Formula & Space group & System & Functional & Remark & Result \\
\hline
Mg2Pb2SnS5 & R3m & - & HSE06 hybrid DFT & - & volume per atom 22.5 Å³ per atom \\
ZnBa$_2$O$_3$ & No. 15 & hydrogen-on-oxygen substitution (site 1 of 4), 1 in 12 & MACE-MPA-0 (machine-learned potential) & - & substitutional energy 3.57 eV \\
Zn$_2$La$_2$AsSbO$_2$ & No. 99 & aluminum-on-zinc substitution, 1 in 8 & HSE06 hybrid DFT & doubtful: it includes the strain energy of another functional's geometry & substitutional energy 0.74 eV \\
Au$_8$Pd$_3$ & No. 12 & mercury-on-gold substitution (site 3 of 4), 1 in 24 & HSE06 hybrid DFT & - & average DOS within approximately ±0.4 eV of the Fermi level 0.235 states/eV per atom \\